Computed values

formula & symmetry & functional & transverse speed of sound in a polycrystal [km/s] & elastic Debye temperature [K] \\
\hline
Ga2In2AsSb3 & No. 8 & PET-OMat-S (machine-learned potential) & 2.086 & 219.0 \\
In5AlAs6 & No. 25 & DFT-PBEsol & 2.277 & 251.3 \\
Li3PSe2S2 & No. 42 & SevenNet-0+D3(BJ) (machine-learned potential) & 1.449 & 179.3 \\
Mg2Cd2Zn3HgTe8 & No. 8 & PET-MAD-S 1.6 (machine-learned potential) & 1.730 & 181.3 \\
ordered In0.75Ga0.25P & No. 215 & DFT (LDA) & 2.828 & 327.5 \\
MgCd3Hg2Zn2Te8 & No. 5 & PET-OMat-S+D3(BJ) (machine-learned potential) & 1.538 & 160.7 \\
FeCoPtNi9 & No. 156 & PET-OMat-S (machine-learned potential) & 2.978 & 440.3 \\
Co2SbAsSe2 & No. 4 & DFT-PBEsol & 3.371 & 437.5 \\
ordered Si0.125Ge0.875 & No. 215 & PET-OMAD-S (machine-learned potential) & 2.863 & 335.8 \\
VCr2Ta3C6 & No. 143 & PET-OMat-S (machine-learned potential) & 3.248 & 492.1 \\
Cs3RbBa4I12 & No. 6 & PET-MAD-S 1.6 (machine-learned potential) & 1.125 & 101.8 \\
NaLi2N3C3O3 & No. 8 & DFT-PBE & 2.003 & 287.6 \\